Within vdW-DF-C09, a neutral Pt-on-In antisite in Pt4InP [P4/mmm] (24-atom cell, from the pure elements) (remark: doubtful: it includes the strain energy of another functional's geometry) is found to have an E_form of 1.87 eV.
The Ag_Cu defect in ZrNiCuAl [F4̄3m] (1 in 8) was studied in GGA-PBEsol, where its average DOS within approximately ±0.4 eV of the Fermi level equals 0.473 states/eV per atom.
Within r²SCAN+rVV10, the (010) face of Cd₄S₃Te [Cm] (4.2 Å film) is found to have a γ_surf of 0.39 J m-2.
Within r²SCAN+rVV10, Mo substituting for Zn in Zn2SiO4 [I-42d] (1 in 16) is found to have a theoretical largest energy gap near the Fermi level of 2.292 eV and a theoretical energy gap between occupied and unoccupied states of 0.223 eV. Experimentally, undoped Zn2SiO4 (willemite, R-3) has a band gap of 5.4 eV.
The In_Pt⁰ defect in BaPt₄In [F4̄3m] (24-atom cell) was studied in r²SCAN, where its average DOS within approximately ±0.4 eV of the Fermi level equals 0.321 states/eV per atom.
Within LDA, the (101̄0) face of YZrN₂ [R3̄m] (9.5 Å film) is found to have a WF of 3.28 eV.
Nb substituting for Ge (site 2 of 2) in Ge3N4 [P31c] (1 in 12) was studied in r²SCAN+D3(BJ), where its energy of substitution equals -0.04 eV.
Within r²SCAN, the Vac_Sr⁰ defect in SrAsH [R3m] (36-atom cell, from the pure elements) is found to have an E_form of 5.35 eV.
Within HSE06, the Sn_Ir defect in KPbIrH₆ [P3m1] (25% Sn) is found to have a theoretical largest energy gap near the Fermi level of 1.859 eV and a theoretical energy gap between occupied and unoccupied states of 0.000 eV.
Within r²SCAN+rVV10, the Ta_Al⁰ defect (12-fold site) in TaCoAl₅ [P4/mmm] (28-atom cell, from the pure elements) is found to have an E_form of -0.18 eV.
CuGaSnSiO₆ [R3] was studied in LAK (remark: doubtful: it includes the strain energy of another functional's geometry), where its alloy formation enthalpy from the R3 parent compounds CuGaSn₂O₆ and CuGaSi₂O₆ equals -3.347 meV per atom.
Within WC, a (111)-oriented film of YbIn₃ (about 8 Å thick) (remark: doubtful) is found to have an average DOS within approximately ±0.2 eV of the Fermi level of 0.921 states/eV per atom.